Calculated properties

Crystal & Space group & Case & Theory & Remark & Result \\
\hline
cubic Sn$_3$CdS$_4$ & Pm-3m & (001) biaxial strain, ε = -0.8% & MACE-MPA-0 (machine-learned potential) & - & energy relative to the unstrained cell 1.135 meV/atom; mean in-plane stress, positive in tension -0.960 GPa \\
orthorhombic Y$_3$TaO$_7$ & Cmcm & sheared by +6.75% between the [001] and [100] axes & evGW0@r2SCAN & - & calculated smallest direct gap 5.677 eV \\
monoclinic ScZr$_5$ & Cm & under an applied pressure of 1 GPa & HSE & - & density of states within about 0.2 eV of the Fermi level 0.511 states/eV per atom \\
monoclinic Li$_2$Ga$_2$SiS$_6$ & Cc & - & HSE & - & formation energy -1.03 eV/atom \\
tetragonal GeHfO$_3$ & P4mm & - & GGA-PBEsol & doubtful: two programs disagree under PBEsol & volume 13.4 Å³/atom \\
Ga4SnSb2Te & Fmm2 & - & HSE & - & volume 29.5 Å³/atom \\
GeSbGaTe$_4$ & - & sheet & r²SCAN & - & formation energy -0.10 eV/atom \\
HfZrIr2Co2In2 & P-4m2 & - & PBEsol+DMFT & - & largest lasting moment of a d shell in the paramagnet 0.803 μB; largest instantaneous moment of a d shell 1.552 μB; mass enhancement of the quasiparticles 2.463 \\
tetragonal Hf$_8$Cr & I4/mmm & - & HSE & doubtful: it includes the strain energy of another functional's geometry & formation energy 0.39 eV/atom \\
tetragonal AgCd$_2$InS$_4$ & I-42m & - & r²SCAN & - & hole mass (harmonic mean over directions) 0.389 m_e; shear modulus (Hill average) 15.92 GPa; Young's modulus (Hill average) 43.87 GPa; elastic constant C11 71.96 GPa; elastic constant C12 54.43 GPa \\
RuCu5 & P4/mmm & - & RPA@r2SCAN & - & formation energy 0.11 eV/atom \\
cubic Tl$_2$SnF$_6$ & Fm-3m & - & r²SCAN & - & lattice constant a 8.654 Å; density 6.575 g/cm³; mean distance to the nearest neighbour 2.222 Å \\
rhombohedral PbBi$_2$HfO$_6$ & R3 & cell parameters taken from CaBi$_2$HfO$_6$ & GGA-PBEsol & - & bulk modulus 97 GPa \\
monoclinic Fe$_3$Co$_2$Ni$_7$ & C2 & +2% biaxial strain in (001), no Poisson relaxation & mBEEF & - & net magnetic moment 1.45 μB/atom \\
cubic MgZrCoIn & F-43m & - & SevenNet-0 (machine-learned potential) & - & shear modulus (Hill average) 15.84 GPa; Young's modulus (Hill average) 45.42 GPa; elastic constant C11 122.3 GPa; elastic constant C12 110.2 GPa; elastic constant C44 29.46 GPa; Poisson's ratio (Hill average) 0.434 \\
monoclinic ZrVS$_3$Se & Pm & +1.5% [010] uniaxial strain & vdW-DF & - & density of states within about 0.2 eV of the Fermi level 0.566 states/eV per atom; spin polarisation near the Fermi level 90.81 %; largest spin moment on one atom 1.188 μB \\
monoclinic HgTeSe$_2$ & C2/m & - & LDA & - & formation energy -0.09 eV/atom \\
Ag2NiRhAl2 & P4mm & at 5 GPa & LDA & - & density of states within about 0.4 eV of the Fermi level 0.610 states/eV per atom \\
hexagonal Sc$_3$YN$_2$ & P6$_3$/mmc & under an applied pressure of 6 GPa & MVS & - & density of states within about 0.4 eV of the Fermi level 0.663 states/eV per atom \\
tetragonal Tl$_4$CdHgSi$_2$Se$_8$ & P-42m & cell parameters taken from Tl$_4$CdHgSi$_2$Te$_8$ & r²SCAN & - & median energy of the optical transitions 4.383 eV \\
orthorhombic LaY$_2$RhPd$_2$Al$_3$ & Amm2 & cell parameters taken from LaY$_2$RhPd$_2$Sn$_3$ & LDA & - & density of states within about 0.2 eV of the Fermi level 0.723 states/eV per atom \\
rhombohedral Bi$_6$O$_8$Se & R-3 & cell parameters taken from Bi$_6$O$_8$S & r²SCAN & - & onset of strong absorption (10 per μm) 2.834 eV; reflectance at 589 nm 24.11 %; refractive index at 589 nm 2.930; extinction coefficient at 589 nm 0.000; refractive index at 193 nm 1.918; extinction coefficient at 193 nm 1.519 \\
trigonal Sn$_5$Ge$_{10}$Pb & P3m1 & - & HSE & - & calculated band gap 0.00 eV \\
rhombohedral MgZnSSe & R3m & - & r2SCAN+SOC & - & volume 22.8 Å³/atom \\